r2SCAN run on amorphous oxide with a metal composition of In:Ga:Zn = 3:2:1, O atom (bonded to 3 In and 1 Zn; 2.80 Å from the defect) at an O vacancy holding two H (charge 0; as two H on metals; the missing O was bonded to 2 In, 1 Ga and 1 Zn; nearest metals Zn at 1.7 Å, Ga at 2.0 Å, In at 2.8 Å, In at 2.8 Å and In at 3.2 Å) (remark: not checked against measurements; a learned potential made the glass; includes a lasting rearrangement of the glass; with the core hole its sign may differ) finished: O 1s binding energy shift in the initial-state approximation, relative to the O mean in the pristine film = 0.51 eV, defect-induced initial-state shift in the O 1s binding energy of the same atom = 0.10 eV
r2SCAN run on amorphous Ga-Zn oxide (Ga:Zn = 1:2), O atom (bonded to 2 Ga and 2 Zn; 3.93 Å from the defect) at an O vacancy (charge 0; the missing O was bonded to 1 Ga and 2 Zn; nearest metals Zn at 1.3 Å, Ga at 1.6 Å, Zn at 1.7 Å, Zn at 3.4 Å and Ga at 3.5 Å) (remark: not checked against measurements; a learned potential made the glass; with the core hole its sign may differ) finished: O 1s binding energy shift in the initial-state approximation, relative to the O mean in the pristine film = 0.21 eV, defect-induced initial-state shift in the O 1s binding energy of the same atom = -0.12 eV
r2SCAN run on non-crystalline Ga-Zn oxide of metal composition Ga:Zn = 5:1, O atom (bonded to 2 Ga and 1 Zn; 3.04 Å from the defect) (the lower in shift of 2 such) at an O vacancy with one H 2.9 Å away (charge -1; as H on metal; the missing O was bonded to 3 Ga; the metals nearest to the vacant site are Ga at 1.5 Å, Ga at 1.6 Å, Ga at 2.1 Å, Ga at 3.1 Å and Ga at 3.5 Å) (remark: not checked against measurements; a learned potential made the glass; metals trap two of the electrons; without the cell's charged background, about 0.2 eV higher per unit of positive charge; with the core hole its sign may differ) finished: O 1s binding energy shift in the initial-state approximation, relative to the O mean in the pristine film = -0.15 eV, defect-induced initial-state shift in the O 1s binding energy of the same atom = 0.12 eV
r2SCAN run on amorphous oxide with a metal composition of In:Ga:Zn = 2:1:1, O atom (bonded to 3 In and 1 Ga; 2.62 Å from the defect) at an O vacancy (charge 0; the missing O was bonded to 1 In, 2 Ga and 1 Zn; nearest metals Ga at 1.6 Å, Ga at 1.6 Å, In at 2.2 Å, Zn at 2.4 Å and In at 3.7 Å) (remark: not checked against measurements; a learned potential made the glass; with the core hole its sign may differ) finished: O 1s binding energy shift in the initial-state approximation, relative to the O mean in the pristine film = 1.23 eV, defect-induced initial-state shift in the O 1s binding energy of the same atom = 0.14 eV
r2SCAN run on non-crystalline Ga-Zn oxide of metal composition Ga:Zn = 2:1, O atom (bonded to 2 Ga and 1 Zn; 2.92 Å from the defect) at an O vacancy holding two H (charge 0; as two H on metals; the missing O was bonded to 2 Ga and 2 Zn; nearest metals Ga at 2.2 Å, Ga at 2.4 Å, Zn at 2.5 Å, Zn at 2.6 Å and Ga at 3.6 Å) (remark: not checked against measurements; a learned potential made the glass; with the core hole its sign may differ) finished: O 1s binding energy shift in the initial-state approximation, relative to the O mean in the pristine film = -0.76 eV, defect-induced initial-state shift in the O 1s binding energy of the same atom = 0.28 eV
r2SCAN run on non-crystalline Ga-Zn oxide of metal composition Ga:Zn = 1:1, O atom (bonded to 1 Ga and 2 Zn; 1.60 Å from the defect) at interstitial H (charge -1; as a hydroxyl; nearest metals Zn at 2.4 Å, Zn at 2.4 Å, Zn at 2.5 Å, Zn at 2.6 Å and Ga at 2.7 Å) (remark: not checked against measurements; a learned potential made the glass; metals trap two of the electrons; includes a lasting rearrangement of the glass; without the cell's charged background, about 0.2 eV higher per unit of positive charge; with the core hole its sign may differ) finished: O 1s binding energy shift in the initial-state approximation, relative to the O mean in the pristine film = -0.32 eV, defect-induced initial-state shift in the O 1s binding energy of the same atom = -0.03 eV
r2SCAN run on amorphous oxide with a metal composition of In:Ga:Zn = 10:1:1, O atom (bonded to 3 In and 1 Ga; 3.45 Å from the defect) at an O vacancy with one H 2.1 Å away (charge -1; as H on metal; the missing O was bonded to 3 In and 1 Zn; the metals nearest to the vacant site are In at 1.6 Å, In at 1.8 Å, Zn at 2.4 Å, In at 2.8 Å and In at 3.5 Å) (remark: not checked against measurements; a learned potential made the glass; it may ionize in a larger cell; metals trap two of the electrons, and in HSE06 such forms are almost never as stable as charge +1; without the cell's charged background, about 0.2 eV higher per unit of positive charge; with the core hole its sign may differ) finished: O 1s binding energy shift in the initial-state approximation, relative to the O mean in the pristine film = 0.15 eV, defect-induced initial-state shift in the O 1s binding energy of the same atom = -0.16 eV
r2SCAN run on non-crystalline In-Zn oxide of metal composition In:Zn = 5:1, O atom (bonded to 4 In; to 3 In without the defect; 3.94 Å from the defect) at an O vacancy (charge +2; the missing O was bonded to 4 In; nearest metals In at 2.1 Å, In at 2.4 Å, In at 2.6 Å, In at 3.1 Å and In at 3.1 Å) (remark: not checked against measurements; a learned potential made the glass; without the cell's charged background, about 0.2 eV higher per unit of positive charge; with the core hole its sign may differ) finished: O 1s binding energy shift in the initial-state approximation, relative to the O mean in the pristine film = -0.15 eV, defect-induced initial-state shift in the O 1s binding energy of the same atom = 0.36 eV
r2SCAN run on non-crystalline In-Ga oxide of metal composition In:Ga = 2:1, O atom (bonded to 2 In and 2 Ga; 2.65 Å from the defect) at interstitial H (charge -1; as H on metal; nearest metals In at 1.8 Å, Ga at 2.5 Å, Ga at 2.8 Å, Ga at 2.9 Å and Ga at 3.0 Å) (remark: not checked against measurements; a learned potential made the glass; usually not the lowest form at this charge; includes a lasting rearrangement of the glass; without the cell's charged background, about 0.2 eV higher per unit of positive charge; with the core hole its sign may differ) finished: O 1s binding energy shift in the initial-state approximation, relative to the O mean in the pristine film = 0.36 eV, defect-induced initial-state shift in the O 1s binding energy of the same atom = 0.48 eV
r2SCAN run on non-crystalline In-Zn oxide of metal composition In:Zn = 1:3, O atom (bonded to 3 In and 1 Zn; 2.75 Å from the defect) at an O vacancy holding one H (charge +1; as H on metal; the missing O was bonded to 1 In and 3 Zn; nearest metals Zn at 1.8 Å, Zn at 2.0 Å, In at 2.4 Å, Zn at 2.5 Å and Zn at 3.0 Å) (remark: not checked against measurements; a learned potential made the glass; without the cell's charged background, about 0.2 eV higher per unit of positive charge; with the core hole its sign may differ) finished: O 1s binding energy shift in the initial-state approximation, relative to the O mean in the pristine film = 0.18 eV, defect-induced initial-state shift in the O 1s binding energy of the same atom = 0.29 eV
r2SCAN run on amorphous In-Ga oxide (In:Ga = 1:5), O atom (of a hydroxyl; neighbours Ga at 1.99 Å (which has 5 O), Ga at 2.18 Å (6 O), In at 2.25 Å (6 O); H at 0.967 Å; 0.97 Å from the defect) at interstitial H (charge -1; as a hydroxyl; nearest metals Ga at 2.4 Å, Ga at 2.7 Å, In at 2.7 Å, Ga at 2.8 Å and In at 3.2 Å) (remark: not checked against measurements; a learned potential made the glass; it may ionize in a larger cell; metals trap two of the electrons, and in HSE06 such forms are almost never as stable as charge +1; without the cell's charged background, about 0.2 eV higher per unit of positive charge; with the core hole its sign may differ) finished: O 1s binding energy shift in the initial-state approximation, relative to the O mean in the pristine film = 0.99 eV, defect-induced initial-state shift in the O 1s binding energy of the same atom = 1.55 eV
r2SCAN run on amorphous oxide with a metal composition of In:Ga:Zn = 1:4:1, O atom (bonded to 1 In, 1 Ga and 1 Zn; 3.28 Å from the defect) at interstitial H (charge -1; as a hydroxyl; nearest metals Ga at 2.3 Å, Zn at 2.6 Å, Ga at 2.6 Å, In at 2.8 Å and Zn at 2.9 Å) (remark: not checked against measurements; a learned potential made the glass; metals trap two of the electrons, and in HSE06 such forms are almost never as stable as charge +1; includes a lasting rearrangement of the glass; without the cell's charged background, about 0.2 eV higher per unit of positive charge; with the core hole its sign may differ) finished: O 1s binding energy shift in the initial-state approximation, relative to the O mean in the pristine film = -0.03 eV, defect-induced initial-state shift in the O 1s binding energy of the same atom = 0.05 eV
r2SCAN run on non-crystalline In-Zn oxide of metal composition In:Zn = 2:1, O atom (bonded to 2 In and 2 Zn; 2.72 Å from the defect) at an O vacancy holding two H (charge +2; as one H on metal and a hydroxyl; the missing O was bonded to 4 In; nearest metals In at 1.9 Å, In at 2.4 Å, In at 2.5 Å, In at 2.9 Å and Zn at 3.5 Å) (remark: not checked against measurements; a learned potential made the glass; without the cell's charged background, about 0.2 eV higher per unit of positive charge; with the core hole its sign may differ) finished: O 1s binding energy shift in the initial-state approximation, relative to the O mean in the pristine film = 0.25 eV, defect-induced initial-state shift in the O 1s binding energy of the same atom = 0.13 eV
r2SCAN run on amorphous In-Ga oxide (In:Ga = 1:1), O atom (neighbours Ga at 1.92 Å (which has 4 O), In at 2.15 Å (5 O), In at 2.25 Å (6 O), In at 2.34 Å (6 O); 3.96 Å from the defect) at an O vacancy (charge +2; the missing O was bonded to 1 In and 2 Ga; nearest metals Ga at 2.1 Å, In at 2.3 Å, Ga at 2.4 Å, Ga at 3.0 Å and In at 3.5 Å) (remark: not checked against measurements; a learned potential made the glass; without the cell's charged background, about 0.2 eV higher per unit of positive charge; with the core hole its sign may differ) finished: O 1s binding energy shift in the initial-state approximation, relative to the O mean in the pristine film = 0.34 eV, defect-induced initial-state shift in the O 1s binding energy of the same atom = 1.25 eV
r2SCAN run on non-crystalline In-Ga oxide of metal composition In:Ga = 3:1, O atom (bonded to 3 In and 1 Ga; 2.55 Å from the defect) at interstitial H (charge -1; as H on metal; nearest metals Ga at 1.6 Å, Ga at 2.9 Å, In at 2.9 Å, In at 3.0 Å and Ga at 3.2 Å) (remark: not checked against measurements; a learned potential made the glass; usually not the lowest form at this charge; without the cell's charged background, about 0.2 eV higher per unit of positive charge; with the core hole its sign may differ) finished: O 1s binding energy shift in the initial-state approximation, relative to the O mean in the pristine film = -0.32 eV, defect-induced initial-state shift in the O 1s binding energy of the same atom = -0.32 eV
r2SCAN run on non-crystalline In-Zn oxide of metal composition In:Zn = 1:5, O atom (bonded to 1 In and 3 Zn; 3.00 Å from the defect) at an O vacancy (charge +2; the missing O was bonded to 1 In and 3 Zn; nearest metals Zn at 2.2 Å, In at 2.3 Å, Zn at 2.3 Å, Zn at 2.5 Å and Zn at 3.3 Å) (remark: not checked against measurements; a learned potential made the glass; without the cell's charged background, about 0.2 eV higher per unit of positive charge; with the core hole its sign may differ) finished: O 1s binding energy shift in the initial-state approximation, relative to the O mean in the pristine film = 0.23 eV, defect-induced initial-state shift in the O 1s binding energy of the same atom = 0.34 eV